{"formula": "non-crystalline InGaZnO₄", "case": "O atom (bonded to 1 In, 1 Ga and 2 Zn; 3.17 Å from the defect) at an O vacancy holding one H (charge -1; as H on metal; the missing O was bonded to 1 In, 1 Ga and 1 Zn; nearest metals Ga at 1.4 Å, In at 1.7 Å, Zn at 2.2 Å, Zn at 3.3 Å and In at 3.5 Å)", "xc": "r2SCAN", "remark": "not checked against measurements; a learned potential made the glass; metals trap two of the electrons, and in HSE06 such forms are almost never as stable as charge +1; without the cell's charged background, about 0.2 eV higher per unit of positive charge; with the core hole its sign may differ", "initial-state O 1s core-level binding energy shift relative to the O average in the defect-free film [eV]": 0.08, "defect-induced initial-state shift in the O 1s binding energy of the same atom [eV]": -0.01}